r²SCAN gives PuCrNaO₆ [P2₁/c, monoclinic] a heat of formation of -2.38 eV/atom.